Computed values

1. MgZn4Se5 (I-4m2): HSE06 compression modulus 59 GPa
2. Rb4IrO4 (C2/m): vdW-DF-C09 maximum site-projected spin moment 1.542 Bohr magnetons
3. GeSi2C3 (P3m1): optB88-vdW mean atomic volume 11.2 A^3/atom
4. ZnZr2N (R3m), in the unit cell of MgZr2N: r²SCAN computed energy gap 0.00 eV
5. Ag3SO4F (P-43m): PBEsol+D3(BJ) mean atomic volume 13.1 A^3/atom
6. Ti3Zn2Sn (P4/mmm), in the unit cell of Ti3Zn2Ga: PBEsol lowest q = 0 optical phonon frequency ν_opt (minus sign if imaginary) 97.76 1/cm
7. Cs2Rb3H5 (C2/m): mTASK (remark: doubtful) electron band mass 0.63 mₑ
8. Mg2Nb2Se7 (C2/m): PBEsol compression modulus 32 GPa
9. CrRu (Pm-3m): WC near-Fermi-level density of states (DOS, window half-width ≈ 0.4 eV) 1.463 states/eV per atom, spin polarization P close to the Fermi level 57.30 %, maximum site-projected spin moment 1.643 Bohr magnetons
10. BaSr2In3Sn3H3 (R3): PBE0+SOC G_VRH 27.37 GPa, polycrystalline Young's modulus (Hill) 66.31 GPa, maximum phonon frequency at Γ (simulation cell) 1129 1/cm, mixing energy relative to BaInSnH and SrInSnH in the P3m1 structure 0.207 meV atom⁻¹, Poisson's ratio (Voigt–Reuss–Hill average) 0.212, speed of sound (longitudinal, polycrystalline) 3.673 km s⁻¹
11. RbSnSb (R3m): r²SCAN E_form -0.43 eV/atom
12. WAlSe2S2 (Cmmm): optB88-vdW near-Fermi-level density of states (DOS, window half-width ≈ 0.4 eV) 0.582 states/eV per atom